When the clean (100) surface of cubic TaN after uptake of 1.3 F atoms/nm² (0.77 nm² cell) is calculated with r2SCAN+rVV10 (remark: from a provisional projection; the starting surface has a lower form), the avg. ICOHP (Ta–N back bonds, intact), before modification, surface Ta binding 1 added F is -4.08 eV and the final-state average ICOHP of the unbroken back bonds to N of surface Ta atoms having 1 added F neighbors is -3.68 eV.
We ran r2SCAN-D4//ωB97X-D3(BJ) on the gas-phase ion-pair formation e⁻ + MeCpH → C6H7⁺ (SMILES [CH2]C1=CC=CC1) + H⁻ + e⁻ (parent molecule: 1-methylcyclopentadiene) (remark: not checked against measurements) and found that its 0 K thermochemical threshold energy is 9.54 eV.
We ran r2SCAN on HSE06 geometries on a boron-on-silicon substitution in HfSiO4 (space group I4_1/amd, #141) (charge 0, spin 1/2, about Cs symmetry, nucleus: Hf with 8 O at 2.06 to 2.30 Å, 2.3 Å from the atom with the most spin) (remark: the isotropic part lacks core polarization) and found that its ¹⁷⁷Hf Fermi contact hyperfine interaction is -10.9 MHz and its ¹⁷⁷Hf anisotropic hyperfine parameter b (A∥ = a + 2b) is -0.68 MHz.
When an O atom (bonded to 3 In at 2.07 to 2.08 Å) in amorphous 10:1:1 indium-gallium-zinc oxide (defect-free, quenched sample 2) is calculated with HSE06 on r2SCAN geometries (remark: such values missed their lab check; a learned potential made the glass), the nuclear quadrupole coupling constant C_Q of ¹⁷O is 5.99 MHz.
We ran rev-vdW-DF2 on the reaction Mo((CH3)3CN)2(N(CH3)2)2* → Mo((CH3)3CN)2(N(CH3)2)* + N(CH3)2* on Mo(110) precovered with 4.6 NH per nm² (1.75 nm² cell) (remark: this method missed its lab check on clean surfaces' barriers) and found that its reaction barrier measured from the adsorbed reactant is 0.41 eV, its transition-state energy relative to the gas-phase reactant is -3.10 eV and its transition-state destabilisation relative to the clean surface, both energies referenced to the gas (positive = less stable) is 0.87 eV.
When WCl5 adsorbed on bare Cu(111) surface (0.88 nm² cell, gas at 10 Pa) is calculated with transition-state theory on rev-vdW-DF2//r2SCAN+rVV10 (remark: this method missed its lab check on desorption), the common logarithm of the fraction of sites occupied by the intact molecule at equilibrium at 250 °C, disregarding reactions is 0.0.
We ran ωB97M-V//ωB97X-D3(BJ) on the gas-phase dissociative ionization e⁻ + ZnMe(CF3) → Zn(CF3) + CH3⁺ + 2 e⁻ (remark: not checked against measurements) and found that its 0 K thermochemical threshold energy is 12.93 eV.
When the third transition state in the aqueous cleavage of the Si-N bond of Si(OPO(OH)2)(OH)2-NHSiH3 (a cluster model of nitride in phosphoric acid) by water (helped by H3PO4) (3 further explicit waters, etchant at 1 mol/L, associative path; at this point: Si-N breaks) is calculated with B3LYP-D4/C-PCM, the silicon–nitrogen separation along the bond to the leaving group is 2.557 Å and the absolute value of the imaginary frequency is 149 cm⁻¹.
When the aqueous reaction of HF with Si(NH2)3–N(SiH3)2 (a molecular model of silicon nitride) to cleave the Si–N linkage (3 further explicit waters, etchant at 1 mol/L, associative path) is calculated with r2SCAN-D4/SMD//B3LYP-D4 (remark: this method missed its lab check; probably overstates the barrier, as another protonated group would leave first; ωB97M-V's Si-N barriers are far below those from measured etch rates), the ΔG‡ at 25 °C (maximum rise in G from the reactants or any prior on- or off-path minimum) is 66.2 kJ mol⁻¹ and the log10(k_Eyring/s⁻¹) per bond at 25 °C with 1 mol/L etchant is 1.2.
We ran r2SCAN-D4//ωB97X-D3(BJ) on the reactant complex of the gas-phase protolysis Ir(acac)3 + HCl → Ir(acac)2Cl + Hacac (singlet; Hacac: acetylacetone (enol), acac: acetylacetonate) (remark: not checked against measurements) and found that its 298 K enthalpy referenced to the isolated reactants is -35.5 kJ mol⁻¹.
When bis(ethylcyclopentadienyl)ruthenium adsorbed on a full inhibitor layer of trimethylamine (bound by NMe3 → C3H8N* + ½ H2; 3.2 per nm²) on bare Ru(0001) surface (1.57 nm² cell) is calculated with transition-state theory on r2SCAN+rVV10 (remark: not checked against measurements; with estimated vibrations), the kB T² d ln k_des/dT for molecular desorption at 250 °C is 0.72 eV, the log10 of the prefactor of molecular desorption in s⁻¹ at 250 °C is 18.2, the log10 of the first-order rate constant for molecular desorption in s⁻¹ at 150 °C is 9.6, the log10 of the first-order rate constant for molecular desorption in s⁻¹ at 250 °C is 11.3 and the log10 of the first-order rate constant for molecular desorption in s⁻¹ at 350 °C is 12.4.
When CdTiO3 perovskite (stress-free, space group Pna21, pseudocubic axes a ≤ b ≤ c, single domain at 0 K and fixed strain) is calculated with PBEsol (remark: the same calculation in r2SCAN+rVV10 missed its lab check; the cell is polar, so this may be a frozen ferroelectric's response), the smallest eigenvalue of the static dielectric tensor is 77.9, the median eigenvalue of the static permittivity tensor εs is 125 and the maximum static dielectric eigenvalue ε_max is 131.
We ran LAK on r2SCAN geometries on an O atom (bonded to 1 In and 3 Zn; 2.97 Å from the defect) at an O vacancy (charge 0; the missing O was bonded to 4 In; nearest metals In at 1.7 Å, In at 2.2 Å, In at 2.3 Å, In at 2.6 Å and Zn at 3.1 Å) in amorphous In-Zn oxide (In:Zn = 1:1) (remark: such values missed their lab check; a learned potential made the glass; includes a lasting rearrangement of the glass) and found that its nuclear quadrupole coupling constant C_Q of ¹⁷O is 2.89 MHz.
We ran r2SCAN on an O atom (bonded to 3 Ga; 2.54 Å from the defect) at interstitial H (charge +1; as a hydroxyl; nearest metals Ga at 2.3 Å, Ga at 2.4 Å, Ga at 2.5 Å, Ga at 2.5 Å and Ga at 3.1 Å) in non-crystalline Ga-Zn oxide of metal composition Ga:Zn = 5:1 (remark: such values missed their lab check; a learned potential made the glass) and found that its nuclear quadrupole coupling constant C_Q of ¹⁷O is 5.65 MHz and its electric field gradient asymmetry parameter is 0.60.
When RuAl (space group Pm-3m, #221) (in tension along [211], other stresses relaxed) is calculated with PBEsol (remark: past the first instability in r2SCAN), the true stress σ at a tensile strain of 15% is 25.4 GPa, the true stress σ at a tensile strain of 17.5% is 26.2 GPa, the true stress σ at a tensile strain of 20% is 26.5 GPa, the true stress σ at a tensile strain of 22.5% is 26.2 GPa and the true stress σ at a tensile strain of 25% is 25.7 GPa.
When an O2_i molecule in a-In-Ga-Zn-O at an In:Ga:Zn atomic ratio of 3:1:2 (charge -2, as a peroxide ion, with O bonded to Zn at 2.02 Å, Zn at 2.04 Å, Zn at 2.10 Å, and O bonded to In at 2.14 Å) is calculated with r2SCAN (remark: a learned potential made the glass), the bond length d(O-O) is 1.505 Å, the highest harmonic wavenumber of the defect with the host atoms frozen is 822 cm⁻¹ and the mean Bader charge on those oxygen atoms is -0.71 e.
When AlN in the flat-layer P6_3/mmc-type hexagonal structure (planarity imposed), cation sites 18.8% occupied by Si and 6.25% vacant for charge neutrality (stress-free, one quasi-random Al36Si9N48 cell) is calculated with PBEsol (remark: not checked against measurements), the E − Ewz is 192.7 meV per formula unit.
We ran r2SCAN+rVV10 on rev-vdW-DF2 geometries on an ordered monolayer of the phosphonic acid C11H23O3P (R-PO(OH)2 → RPO3H* + ½ H2, R = undec-10-enyl) on bare Co(0001) (3.81 molecules per nm², 1 per cell) (remark: not checked against measurements) and found that its per-molecule reaction energy ΔEr (from the uncoated surface and gaseous reactant, ΔEr < 0 favorable) is -2.70 eV and its work function of the unfunctionalized surface is 5.12 eV.
We ran PBEsol on the Σ19 (532)[-111] symmetric tilt grain boundary in diamond-cubic Si (remark: not checked against measurements) and found that its σGB (grain boundary energy) is 0.748 J m-2.
When an O atom (bonded to 3 Hf at 2.04 to 2.18 Å; 2.5 Å from the defect's centre; 4.4 Å into the amorphous HfO2 from the electrode's outer plane) at interstitial O (4.3 Å into the amorphous HfO2 from the electrode's outer plane) in a stack of a-HfO2 between two TiN(001) contacts (5.2 extra O/nm²) is calculated with LAK ΔSCF on r2SCAN geometries (remark: atoms' shifts narrowly missed their lab check; one small model of the interface; the stack has a lower, rebuilt form; includes a wider rearrangement of the stack; atoms move off their sites; the shift's zero is unsure by a few tenths of an eV), the O 1s BE shift (reference: mean peak position in defect-free amorphous HfO2, 3–5.5 Å from the metal) is -0.35 eV.
When F/Ir(111) with 15.7 F atoms nm⁻² adsorbed on the originally clean surface (0.76 nm² cell) is calculated with r2SCAN+rVV10, the broken backbonds per supercell is 0.0.
We ran ωB97X-D3(BJ) on gaseous [(LiBr)2]⁺ (doublet, cation of: lithium bromide dimer) and found that its Hirshfeld net atomic charge on each lithium is 0.57 e, its Hirshfeld net atomic charge on each bromine is -0.07 e, its Hirshfeld spin population on each Li atom is 0.01 and its Hirshfeld spin population on each Br atom is 0.49.
When substitutional aluminum (Al_Ga) with additional fluorine near the a-Al2O3/a-InGaZnO4 heterointerface (0.4 Å into the amorphous InGaZnO4 from interface 1) is calculated with TASK (remark: one site in one model; a metastable level in HSE06; includes a wider rearrangement of the stack; the same calculation in HSE06 missed its lab check), the trap energy ET − EV for the +2/+1 transition, with respect to the a-InGaZnO4 valence band is 1.07 eV and the trap energy ET − EV for the +1/0 transition, with respect to the a-InGaZnO4 valence band is 1.13 eV.
When H/HfN(100) adlayer system with atomic H on the mixed Hf/N termination (1.03 nm² cell) is calculated with r2SCAN+rVV10//rev-vdW-DF2 (remark: not checked against measurements; the program warned about an electronic state), the average formation energy per adsorbed species at 17.5 per square nanometre, relative to H2 in the gas phase is -0.34 eV, the average formation energy per adsorbed species at 19.5 per square nanometre, relative to H2 in the gas phase is -0.33 eV and the average formation energy per adsorbed species at 23.4 per square nanometre, relative to H2 in the gas phase is -0.24 eV.